- CsRhSe2 [P-3m1]: PET-OMat-S (machine-learned potential) shear modulus (VRH average) 26.28 GPa, E_Hill 67.10 GPa, single-crystal elastic constant C11 93.45 GPa, single-crystal elastic constant C12 32.35 GPa, single-crystal elastic constant C13 28.23 GPa, single-crystal elastic constant C33 86.50 GPa
- Rb4AuBr3 [Cmmm]: PET-OMAD-S (machine-learned potential) shear modulus (VRH average) 6.77 GPa, E_Hill 17.26 GPa, Poisson's ratio (Hill) 0.275, longitudinal wave velocity of the polycrystalline aggregate 2.332 km s⁻¹, vt (polycrystal) 1.300 km s⁻¹, θD from elastic constants 125.7 K
- ordered Sn0.25Si0.375Ge0.375 [Cm]: PET-OMat-S (machine-learned potential) shear modulus (VRH average) 39.05 GPa, E_Hill 95.77 GPa, largest normal-mode wavenumber at the simulation cell's Brillouin-zone center 443.6 cm-1, ΔE_mix vs. Cm SnSi3 and Cm SnGe3 2.156 meV per atom, Poisson's ratio (Hill) 0.226, empirical-model Hv 5.896 GPa
- Tl2SBr6 [Fm-3m]: DFT (PBEsol) shear modulus (VRH average) 9.62 GPa, E_Hill 25.07 GPa, single-crystal elastic constant C11 29.83 GPa, single-crystal elastic constant C12 16.92 GPa, single-crystal elastic constant C44 12.57 GPa, largest normal-mode wavenumber at the simulation cell's Brillouin-zone center 303.2 cm-1
- SrGaAlTe4 [P4/nbm]: PET-OMat-S (machine-learned potential) shear modulus (VRH average) 12.98 GPa, E_Hill 32.47 GPa, single-crystal elastic constant C11 32.55 GPa, single-crystal elastic constant C12 16.88 GPa, single-crystal elastic constant C13 11.01 GPa, single-crystal elastic constant C33 54.77 GPa
- V2Co [I4/mcm]: PET-OMat-S (machine-learned potential) shear modulus (VRH average) 66.02 GPa, E_Hill 178.7 GPa, single-crystal elastic constant C11 275.6 GPa, single-crystal elastic constant C12 183.1 GPa, single-crystal elastic constant C13 135.7 GPa, single-crystal elastic constant C33 368.5 GPa
- Cs2SrSnTe4 [I-42m]: PET-MAD-S 1.6 (machine-learned potential) shear modulus (VRH average) 5.77 GPa, E_Hill 15.32 GPa, single-crystal elastic constant C11 26.60 GPa, single-crystal elastic constant C12 5.34 GPa, single-crystal elastic constant C13 8.87 GPa, single-crystal elastic constant C33 36.66 GPa
- Li2LaAlO4 [I-42m]: MACE-MPA-0 (machine-learned potential) shear modulus (VRH average) 51.03 GPa, E_Hill 132.9 GPa, single-crystal elastic constant C11 228.1 GPa, single-crystal elastic constant C12 69.93 GPa, single-crystal elastic constant C13 80.86 GPa, single-crystal elastic constant C33 124.8 GPa
- ordered InAs0.25P0.75 [Cm]: GFN1-xTB (tight binding) shear modulus (VRH average) 22.78 GPa, E_Hill 61.05 GPa, largest normal-mode wavenumber at the simulation cell's Brillouin-zone center 335.1 cm-1, ΔE_mix vs. P63mc InP and P63mc InAs -16.82 meV per atom, Poisson's ratio (Hill) 0.340, empirical-model Hv 3.440 GPa
- Ca4AgZn [P4/mmm]: PET-OMat-S (machine-learned potential) shear modulus (VRH average) 14.07 GPa, E_Hill 35.42 GPa, single-crystal elastic constant C11 45.18 GPa, single-crystal elastic constant C12 13.84 GPa, single-crystal elastic constant C13 16.93 GPa, single-crystal elastic constant C33 34.81 GPa
- Pb3Sn2SeTe4 [R-3m]: MACE-MPA-0 (machine-learned potential) shear modulus (VRH average) 20.23 GPa, E_Hill 51.61 GPa, single-crystal elastic constant C11 64.15 GPa, single-crystal elastic constant C12 20.95 GPa, single-crystal elastic constant C13 30.11 GPa, single-crystal elastic constant C33 54.78 GPa
- Ti5Pt3 [Im-3m]: PET-OMAD-S (machine-learned potential) shear modulus (VRH average) 46.52 GPa, E_Hill 127.8 GPa, single-crystal elastic constant C11 212.6 GPa, single-crystal elastic constant C12 145.1 GPa, single-crystal elastic constant C44 57.67 GPa, Poisson's ratio (Hill) 0.373
- Y2ZnCo3 [R-3m]: PET-OMat-S (machine-learned potential) shear modulus (VRH average) 27.10 GPa, E_Hill 74.06 GPa, single-crystal elastic constant C11 151.4 GPa, single-crystal elastic constant C12 90.78 GPa, single-crystal elastic constant C13 67.58 GPa, single-crystal elastic constant C33 104.8 GPa
- AgGaS2 [Cc]: DFT (PBEsol) (remark: doubtful: it relaxed to a cell whose proportions differ from the given one's by over 8%) shear modulus (VRH average) 21.60 GPa, E_Hill 58.93 GPa, Poisson's ratio (Hill) 0.364, longitudinal wave velocity of the polycrystalline aggregate 4.595 km s⁻¹, vt (polycrystal) 2.123 km s⁻¹; vs experiment: AgGaS2 (I-42d): shear modulus 19 GPa, Young's modulus 52 GPa, Poisson's ratio 0.37
- MgHf2C [R3m]: MACE-MPA-0 (machine-learned potential) shear modulus (VRH average) 40.36 GPa, E_Hill 104.1 GPa, single-crystal elastic constant C11 182.2 GPa, single-crystal elastic constant C12 86.54 GPa, single-crystal elastic constant C13 32.63 GPa, single-crystal elastic constant C33 114.0 GPa
- In3GaSb4Se4 [Cm]: PET-OMAD-S+D3(BJ) (machine-learned potential) shear modulus (VRH average) 13.03 GPa, E_Hill 33.43 GPa, largest normal-mode wavenumber at the simulation cell's Brillouin-zone center 237.1 cm-1, ΔE_mix vs. Pm InSbSe and Pm GaSbSe 5.874 meV per atom, Poisson's ratio (Hill) 0.282
- Mg2CdP2 [P3m1]: PET-OMAD-S (machine-learned potential) shear modulus (VRH average) 25.08 GPa, E_Hill 66.49 GPa, single-crystal elastic constant C11 111.2 GPa, single-crystal elastic constant C12 58.68 GPa, single-crystal elastic constant C13 33.51 GPa, single-crystal elastic constant C33 102.5 GPa
- TaMnFeSn [F-43m]: DFT-LDA shear modulus (VRH average) 125.3 GPa, E_Hill 321.3 GPa, single-crystal elastic constant C11 410.7 GPa, single-crystal elastic constant C12 163.8 GPa, single-crystal elastic constant C44 126.5 GPa, Poisson's ratio (Hill) 0.282
- MgTiF6 [Fm-3m]: DFT (PBEsol) shear modulus (VRH average) 41.12 GPa, E_Hill 105.5 GPa, single-crystal elastic constant C11 198.1 GPa, single-crystal elastic constant C12 22.14 GPa, single-crystal elastic constant C44 23.33 GPa
- LiGaSe2 [P-4m2]: PET-MAD-S 1.6 (machine-learned potential) shear modulus (VRH average) 20.22 GPa, E_Hill 51.95 GPa, single-crystal elastic constant C11 90.10 GPa, single-crystal elastic constant C12 10.02 GPa, single-crystal elastic constant C13 26.65 GPa, single-crystal elastic constant C33 57.53 GPa
- Nb6TiPt [Pm-3]: DFT (PBEsol) shear modulus (VRH average) 78.26 GPa, E_Hill 207.1 GPa, single-crystal elastic constant C11 327.4 GPa, single-crystal elastic constant C12 129.0 GPa, single-crystal elastic constant C44 66.74 GPa, Poisson's ratio (Hill) 0.323
- CsLu2F7 [Cmmm]: DFT (PBEsol) shear modulus (VRH average) 33.64 GPa, E_Hill 86.85 GPa, largest normal-mode wavenumber at the simulation cell's Brillouin-zone center 494.8 cm-1, Poisson's ratio (Hill) 0.291, longitudinal wave velocity of the polycrystalline aggregate 4.317 km s⁻¹, vt (polycrystal) 2.345 km s⁻¹
- TiAu2Al [P63/mmc]: PET-OMat-S (machine-learned potential) shear modulus (VRH average) 45.07 GPa, E_Hill 121.5 GPa, single-crystal elastic constant C11 198.0 GPa, single-crystal elastic constant C12 114.6 GPa, single-crystal elastic constant C13 91.23 GPa, single-crystal elastic constant C33 210.8 GPa
- Mg2Cd3ZnS6 [C222]: PET-OMAD-S (machine-learned potential) shear modulus (VRH average) 19.01 GPa, E_Hill 51.64 GPa, Poisson's ratio (Hill) 0.359, longitudinal wave velocity of the polycrystalline aggregate 4.718 km s⁻¹, vt (polycrystal) 2.215 km s⁻¹, θD from elastic constants 261.1 K